Simulation summary

compound, system, functional, remark, result
wurtzite AlN with Ga on 4.17% of the cation sites and Y on 4.17% of the cation sites, "stress-free, one quasi-random Al44Ga2Y2N48 cell", LDA, -, static permittivity perpendicular to c (at fixed strain) 8.50; static permittivity along c (at fixed strain) 10.06
R3m-phase InGaZnO₄ doped on the O site at H/(H + O) = 2.78 at.% (1.4×10²¹ H atoms/cm³), "crystal with Ga and Zn in separate layers, periodic array of neutral dopants, site beside 1 Ga and 3 Zn, at the undoped r2SCAN lattice, site symmetry m, no spin-orbit coupling", HSE06 on r²SCAN geometries, not checked against measurements, Fermi level above the conduction band edge 1.157 eV
the aqueous equilibrium [Ga(H2O)6]³⁺ + C2H3N3 ⇌ [Ga(C2H3N3)(H2O)5]³⁺ + H2O, "ligand, in any protonation state: 1,2,4-triazole", ωB97M-V/SMD//B3LYP-D4 with 12 explicit outer waters, this method missed its lab check; the method's mean absolute error on like measurements is 1.8 log units, log10 of the binding constant at 25 °C 3.7; standard Gibbs energy of reaction at 25 °C -21.1 kJ/mol
gaseous RuH(SiHCl2)(CH3)Cp(CO), -, ωB97X-D3(BJ), -, dipole moment 4.60 D